Crystal; Space group; lab value; Theory; Crystallographic density Dx [g/cc]; Decomposition energy (negative if stable) [meV per atom]; Atomization energy per atom [eV/atom]
VS; P63/mmc, No. 194; density 4.89 g/cm³ (hexagonal, theoretical density); r2SCAN+rVV10; 4.46; -101; 5.34